DFT results

IrCu2Al (R3m), at 5 GPa
functional: r²SCAN
calculated Eg: 0.0 eV

Ti2NbN3 (Pmmm), shear strain of +2.25% between the [001] and [010] directions
functional: rSCAN
calculated Eg: 0.0 eV

Ti2PtCu (P4mm)
functional: GGA-PBEsol
calculated Eg: 0.0 eV

YScAl2N4 (Pmm2), uniaxially strained by -4.5% along [100], zero transverse strain
functional: HSE
calculated Eg: 1.6 eV